DFT results

We ran r2SCAN meta-GGA on an Al2CaNi3(221) slab (space group Cmmm, #65) (treated as non-magnetic) and found that its surface energy γ is 1.49 J/m^2.
When the (103) surface plane of pirquitasite (Ag2S4SnZn) (space group I-4, #82) is calculated with r2SCAN meta-GGA, the surface energy γ is 0.54 J/m^2.
When a Ga7Mg16N32P8Tl(20-1) slab (space group Cm, #8) is calculated with r2SCAN meta-GGA (remark: may be polar), the surface energy γ is 2.21 J/m^2.
We ran r2SCAN meta-GGA on a BiPdTe(100) slab (space group P2_13, #198) and found that its surface energy γ is 0.45 J/m^2.